clean (100)-oriented TiN surface, SiH2I2 adsorbed, in-plane cell area 1.16 nm² / r2SCAN+rVV10 / nearest-neighbor distance from the molecule's Si to surface Ti 2.66 Å / nearest-neighbor distance from the molecule's I to surface Ti 2.85 Å / adsorption-induced elongation of the molecule's longest-stretched Si-I bond 20 % / Bader charge of the adsorbate -1.15 e